Simulation summary

* Ti3Mo3Co7 (R3m): MACE-MPA-0 (machine-learned potential) G_VRH 61.60 GPa, polycrystalline Young's modulus (Hill) 165.7 GPa, c11 279.9 GPa, c12 150.5 GPa, c13 123.9 GPa, c33 255.8 GPa
* MgCdZn2S4 (P3m1): PET-OMat-S (machine-learned potential) G_VRH 22.82 GPa, polycrystalline Young's modulus (Hill) 60.72 GPa, c11 89.78 GPa, c12 44.86 GPa, c13 39.08 GPa, c33 112.8 GPa
* Ru4 Se3 Te5 (R3): PBEsol G_VRH 87.48 GPa, polycrystalline Young's modulus (Hill) 216.7 GPa, highest Γ-point phonon frequency of the simulation cell 265.5 cm^-1, energy relative to the composition-weighted average of RuTe₂ and RuSe₂ in their Pa3̄ forms 28.01 meV atom⁻¹, isotropic Poisson ratio (VRH) 0.239, longitudinal sound velocity v_l (polycrystalline) 5.366 km/s
* Ge1 Hf1 O8 Si1 Zr1 (I4̄): SevenNet-l3i5 (machine-learned potential) G_VRH 84.90 GPa, polycrystalline Young's modulus (Hill) 225.5 GPa, c11 371.8 GPa, c12 182.6 GPa, c13 144.1 GPa, c33 302.8 GPa
* TaNbTe8 (P422): r2SCAN G_VRH 24.23 GPa, polycrystalline Young's modulus (Hill) 60.11 GPa, highest Γ-point phonon frequency of the simulation cell 216.3 cm^-1, energy relative to the composition-weighted average of NbTe₄ and TaTe₄ in their P4/mcc forms -0.761 meV atom⁻¹, isotropic Poisson ratio (VRH) 0.240, longitudinal sound velocity v_l (polycrystalline) 3.147 km/s
* SrBi2O6 (P-31m): SevenNet-l3i5 (machine-learned potential) G_VRH 30.97 GPa, polycrystalline Young's modulus (Hill) 80.58 GPa, c11 143.6 GPa, c12 72.84 GPa, c13 38.67 GPa, c33 72.69 GPa
* titanium nickel germanide TiNiGe₂ (Pmn2₁): PET-OMat-S (machine-learned potential) G_VRH 31.96 GPa, polycrystalline Young's modulus (Hill) 87.50 GPa
* MgAu2TiGe2 (R3m): PBEsol G_VRH 37.36 GPa, polycrystalline Young's modulus (Hill) 100.5 GPa, c11 169.1 GPa, c12 86.91 GPa, c13 70.30 GPa
* Ge1 O8 Si1 Sn2 (P2/m): rigid-ion Morse (force field) G_VRH 129.2 GPa, polycrystalline Young's modulus (Hill) 331.1 GPa, highest Γ-point phonon frequency of the simulation cell 927.7 cm^-1, energy relative to the composition-weighted average of GeSi₃O₈ and GeSn₃O₈ in their P2/m forms 34.18 meV atom⁻¹
* Ge4 S1 Te3 (R3m): PBE G_VRH 21.33 GPa, polycrystalline Young's modulus (Hill) 53.37 GPa, c11 79.27 GPa, c12 20.09 GPa, c13 25.74 GPa, c33 37.64 GPa
* vanadium niobium oxide VNbO₄ (P4̄2₁m): MACE-MPA-0 (machine-learned potential) G_VRH 80.15 GPa, polycrystalline Young's modulus (Hill) 210.2 GPa, c11 235.5 GPa, c12 154.5 GPa, c13 139.0 GPa, c33 356.4 GPa
* Co-Pd-Ni compound CoPdNi (P3̄m1): PET-OMat-S (machine-learned potential) G_VRH 78.99 GPa, polycrystalline Young's modulus (Hill) 206.9 GPa, c11 310.8 GPa, c12 132.7 GPa, c13 103.8 GPa, c33 326.9 GPa